Mg-substituted polar orthorhombic HfO2 with Mg on 6.25% of cation sites and 3.12% of the O sites vacant to compensate it, (111) film at 0% biaxial strain, one quasi-random Hf30Mg2O62 cell, uniform polarization reversal through the tetragonal structure | DFT (r2SCAN) (remark: not checked against measurements; the tetragonal structure is distorted) | ΔEsw (switching barrier): 47.0 meV per formula unit | energy of the switched state relative to the initial state, with the dopant sites unchanged: 2.7 meV per formula unit | Ps = ΔP/2 along the c axis: 45.2 μC cm⁻²